DFT results

| Crystal | Method | Remark | Net Bader charge on the adsorbate [e] | Work function change on adsorption (one adsorbate per 1.02 nm²) [eV] | Highest harmonic wavenumber of the adsorbate [cm-1] |
|---|---|---|---|---|---|
| SiH2OH adsorbed on Ru(0001) | rev-vdW-DF2 | a bond is so stretched that an adsorbate may be little more than its pieces; some starts fell apart, so it may be short-lived | 0.23 | -0.40 | 3719 |